[LAK on r2SCAN geometries] low-density amorphous InGaZnO4 (5.53 g/cm³), O atom (bonded to 2 In, 1 Ga and 1 Zn; 2.62 Å from the defect) at interstitial H (charge -1; as a hydroxyl; nearest metals Zn at 2.4 Å, Ga at 2.4 Å, Ga at 2.5 Å, Ga at 2.6 Å and In at 2.7 Å) (remark: such values missed their lab check; a learned potential made the glass; metals trap two of the electrons, and in HSE06 such forms are almost never as stable as charge +1; includes a lasting rearrangement of the glass): ¹⁷O quadrupole coupling constant (C_Q) = 1.82 MHz